monoclinic ZrO2 in P21/c, La on Zr's site next to Ti on Zr's site, charge 0, spin 1/2, about C1 symmetry, nucleus: Zr with 7 O at 2.01 to 2.35 Å, 2.16 Å from the atom with the most spin
functional: r²SCAN on HSE06 geometries
remark: a lower, rearranged state exists; the isotropic part lacks core polarization; in a test radical the isotropic part was over 25% off the all-electron value
anisotropic component (A∥ − A$_{iso}$)/2 of the ⁹¹Zr hyperfine tensor: -0.81 MHz